First-principles data

reduced-density amorphous InGaZnO4 (ρ = 5.53 g cm⁻³), Ga atom (neighbours O at 1.86, 1.91, 2.02 and 2.05 Å; H at 1.72 Å; nearest metal Zn at 2.63 Å; 1.72 Å from the defect) at an O vacancy holding one H (charge +1; as H on metal; the missing O was bonded to 1 Ga and 3 Zn; nearest metals Ga at 1.9 Å, Zn at 2.1 Å, Zn at 2.7 Å, Zn at 3.3 Å and Zn at 3.4 Å) by HSE06 ΔSCF on r2SCAN geometries (remark: not checked against measurements; a learned potential made the glass; without the cell's charged background, about 0.2 eV higher per unit of positive charge) → Ga 2p core-level binding energy shift relative to the Ga average in the defect-free film 0.30 eV